orthorhombic Ca₄Al₃Si (Pmm2), point defect Al_Si×, pure-element reservoirs, 32-atom supercell by DFT-PBEsol -> formation enthalpy 0.82 eV
enargite-type Cu₃SbS₄, point defect Pd_Sb, 1 of 4 replaced by DFT-PBEsol -> density of electronic states g(E) within roughly 0.4 eV on either side of the Fermi level 0.407 states/eV per atom